With HSE06 ΔSCF on r2SCAN+rVV10 geometries, we obtain for a surface Zr atom (bonded to 6 O, and to Cl of the adsorbate; 1.2 Å below the adsorbate-free surface's top heavy atom) beside intact adsorbed TaCl5 on hydroxylated monoclinic ZrO2(-111) surface (4.5 bridging OH/nm²) (at a coverage of 0.75/nm²) (remark: its lab check passed, but had no case like this; its calibration, in a metal, may not carry over; a bond of the surface opens; less sure for a transition metal in a compound) an E_B(Zr 3d5/2) (adsorbate-free surface E_vac = 0, calibrated to one experimental line) of 186.68 eV.